Simulation summary

H/Si(110) (H-capped everywhere but the reacting site), band of the bend of SiH bonded to three Si (4 modes per cell) at the reacting site after the step Cl* + H* → HCl(g) (at two bonded surface atoms (Ge-Cl and Ge-H)), 1.3 nm² cell
functional: rev-vdW-DF2
remark: not checked against measurements; the product may have lower forms
IR intensity per cell from the dynamic dipole normal to the surface: 1.7 km/mol

GaN(0001) with OH and H$_2$O coadsorbed in a 3:1 ratio and occupying all top-layer Ga sites, band of the wag of OH2 bonded to Ga (mixed with the bend of OH bonded to Ga; the lower in wavenumber of 2 such; one mode per cell), 1.0 nm² cell
functional: r2SCAN+rVV10
remark: not checked against measurements; the slab has an unscreened polarization field
IR intensity per cell from the dynamic dipole normal to the surface: 37 km/mol

SiO$_2$(101) (α-cristobalite, 4.9 NH$_2$/nm²), band of the scissor of CH2 bonded to C and N (mixed with the antisymmetric deformation of CH3 bonded to N; antisymmetric deformation of CH3 bonded to C; 2 modes per cell) at the reacting site after the step N-H* + Hf(NEtMe)4 → N-Hf(NEtMe)3* + HNEtMe, 1.6 nm² cell
functional: PBEsol
remark: not checked against measurements; one of several forms of this termination; the product may have lower forms
IR intensity per cell from the dynamic dipole normal to the surface: 5.0 km/mol

hydroxylated monoclinic HfO2(001), with 7.6 bridging OH per nm², band of the Hf-Cl stretch of Cl bonded to Hf (2 modes per cell) at the reacting site after the step O-H* + HfCl4 → O-HfCl3* + HCl, 1.1 nm² cell
functional: PBEsol
remark: not checked against measurements; the product may have lower forms
IR intensity per cell from the dynamic dipole normal to the surface: 29 km/mol

(0001) surface of β-Si$_3$N$_4$ bearing 6.0 NH$_2$ and 6.0 NH per square nanometer, band of the Si-N stretch of NH2 bonded to Si (mixed with the motion of the slab's own bonds; one mode per cell) at the reacting site before the step N-H* + SiMe3Cl → N-SiMe2Cl* + CH4, 1.5 nm² cell
functional: PBEsol
remark: not checked against measurements; rough, from few k-points
sum of the two in-plane components of the infrared intensity per cell: 110 km/mol

Ge(100)-(2×1), with one OH and one H on each dimer, and every OH on the same side of the row, band of the Ge-O stretch of O bonded to Ge and Mo (mixed with the skeletal bend at Mo bonded to Cl and three O; one mode per cell) at the reacting site after the step O-H* + MoO2Cl2 → O-MoO2Cl* + HCl, 1.3 nm² cell
functional: rev-vdW-DF2
remark: not checked against measurements; the product may have lower forms
IR intensity per cell from the dynamic dipole normal to the surface: 0.8 km/mol

hydroxylated bixbyite In$_2$O$_3$(111) surface with 3.4 bridging OH/nm², band of the antisymmetric Hf-Cl stretch of Cl bonded to Hf (mixed with the skeletal bend at In bonded to six O; antisymmetric In-O stretch of OH bonded to three In; the lower in wavenumber of 2 such; one mode per cell) at the reacting site after the step O-H* + HfCl4 → O-HfCl3* + HCl, 1.8 nm² cell
functional: r2SCAN+rVV10
remark: not checked against measurements; the product may have lower forms; less sure, as it couples to atoms that were held
IR intensity per cell from the dynamic dipole normal to the surface: 1.2 km/mol

bare W(110), band of the up-and-down vibration of H bonded to three W (mixed with the in-plane vibration of H bonded to three W; one mode per cell) at the reacting site before the step Cl* + H* → HCl (earlier: HCl dissociates at a bond to H), 1.1 nm² cell
functional: PBEsol
remark: not checked against measurements
IR intensity per cell from the dynamic dipole normal to the surface: 0.0 km/mol

(10$\bar{1}$0) face of AlN whose topmost Al atoms each carry one NH$_2$ and whose topmost N atoms each carry one H, band of the bend of NH bonded to Al and Si (mixed with the Al-N stretch of NH bonded to Al and Si; symmetric Si-C stretch of CH3 bonded to Si; the lower in wavenumber of 2 such; one mode per cell) at the reacting site after the step N-H* + SiMe3(NMe2) → N-SiMe3* + HNMe2, 0.9 nm² cell
functional: rev-vdW-DF2
remark: not checked against measurements; the product may have lower forms; less sure, as it couples to atoms that were held
IR intensity per cell from the dynamic dipole normal to the surface: 2.9 km/mol

hydroxylated α-Al$_2$O$_3$(0001) surface with 15.3 bridging OH groups per nm², band of the O-H stretch of weakly hydrogen-bonded OH bonded to two Al (mixed with the O-H stretch of hydrogen-bonded OH bonded to two Al; one mode per cell) at the reacting site before the step O-H* + O-MoF5* → (O)2MoF4* + HF (earlier: MoF6 binds at O-H and loses F as HF), 1.4 nm² cell
functional: PBEsol
remark: not checked against measurements; rough, from few k-points
sum of the two in-plane components of the infrared intensity per cell: 6.6 km/mol

Si0.5Ge0.5(100)-(2×1), with one H on each dimer atom, band of the Ge-H stretch of GeH bonded to Ge and two Si (one mode per cell) at the reacting site before the step Si-H* + Hf(NMe2)4 → Si-Hf(NMe2)3* + HNMe2, 1.2 nm² cell
functional: PBEsol
remark: not checked against measurements; one random arrangement of the alloy
IR intensity per cell from the dynamic dipole normal to the surface: 26 km/mol